Calculated properties

formula, space group, method, result, observed
monoclinic BaMgMnF7, P21/c, r2SCAN+U shifted to the HSE06 gap, refractive index n at 18° from [100] (λ = 589 nm) 1.50; refractive index along the b axis at 589 nm 1.54; n(589 nm) at 22° from c 1.57, -
orthorhombic AcIBr2, Cmcm, HSE06 hybrid DFT, calculated band gap 3.80 eV, -
ScFe6Si6, P6/mmm, r2SCAN meta-GGA, logarithmic volume derivative of the magnetic moment 1.37; hydrostatic bulk modulus 154 GPa, -
orthorhombic KBeScS3, Cmcm, r2SCAN meta-GGA, avg. Bader vol. (K) 20.9 Å³; avg. Bader vol. (Be) 2.1 Å³; avg. Bader vol. (Sc) 9.8 Å³; avg. Bader vol. (S) 31.7 Å³, -
cubic ZrPdAuZn, F-43m, r2SCAN meta-GGA, Zr 4d PDOS per atom integrated over occupied states 3.2; occupied Zr 4d band center relative to the Fermi level -2.80 eV; Pd 4d PDOS per atom integrated over occupied states 9.3; occupied Pd 4d band center relative to the Fermi level -3.34 eV; Au 5d PDOS per atom integrated over occupied states 9.6; occupied Au 5d band center relative to the Fermi level -5.42 eV, -
monoclinic Pd2AuGa8, C2/m, r2SCAN meta-GGA, real permittivity ε′ at 633 nm -15; dielectric loss factor ε″ at 633 nm wavelength 39, -
orthorhombic CuScSn2Se5, Cmc21, r2SCAN+rVV10, calculated E_g (with SOC) 0.00 eV, -
cubic TaNbFe4, F-43m, r2SCAN meta-GGA, calculated E_g (with SOC) 0.00 eV, -
hexagonal CaCu2Ge, P63/mmc, HSE06 hybrid DFT, calculated band gap 0.00 eV, -
orthorhombic Sr2CuRhO5, Cmc21, r2SCAN+U, E_above_hull 95 meV/atom; density ρ 6.01 g/cm^3, -
tetragonal AmOCl, P4/nmm, r2SCAN meta-GGA, ΔH_f -2.97 eV per atom, formation enthalpy -227.6 kcal/mol (298 K)
hexagonal CaPt3AuB, P6/mmm, r2SCAN meta-GGA, lightness in the CIE L*a*b* color space 81; CIELAB a* -1; color parameter b* 4; CIELAB chroma 4, -